Simulation summary

crystal & symmetry & case & method & remark & defect formation energy with E$_{F}$ halfway between the VBM and CBM [eV] \\
\hline
wolframite-type InVO$_{4}$ & P2/c, monoclinic & Sn$_{\mathrm{In}}$, in the growth environment that most promotes this defect & r2SCAN with HSE06 band edges & further charges may be stable & -0.62 \\
BaPr2Sc2O7 & P42/mnm & Ba vacancy, in the growth that favours it most & r2SCAN with HSE06 band edges & further charges may be stable & 0.60 \\